DFT results

At the r2SCAN+rVV10 level, amorphous Sb-S-Si (30 at.% S and 14 at.% Si, balance Sb) (remark: a learned potential made the glass) shows a mass density ρ_m of 4.537 g/cc, an elastic modulus (E) of 25.1 GPa, a mean coordination of 2.90, an average nearest-neighbor bond length of 2.603 angstrom and an energy of formation ΔE_f of -0.172 eV atom⁻¹.
At the r2SCAN+rVV10 level, amorphous gallium silicon germanium oxide (Ga0.5Si0.3Ge0.2O1.75) (remark: a learned potential made the glass) shows a mass density ρ_m of 3.875 g/cc, an elastic modulus (E) of 73.2 GPa, a mean coordination of the cations of 4.25, an average nearest-neighbor bond length of 1.785 angstrom and an energy of formation ΔE_f of -2.21 eV atom⁻¹.
According to r2SCAN, amorphous Se-Ge (32 at.% Ge, balance Se) (remark: a learned potential made the glass) has an ε_s of 8.47.
At the r2SCAN level, amorphous titanium niobium bismuth oxide (Ti0.56Nb0.3Bi0.14O2.08) (remark: a learned potential made the glass) shows an ε_s of 28.8.